Simulation summary

HSE06 predicts that LuGaO$_{3}$ [#148] has a theoretical band gap of 5.6 eV. r2SCAN+rVV10 predicts that Rb$_{3}$AsTe$_{3}$ (110) [#15] has a surface energy of 0.2 J/m2.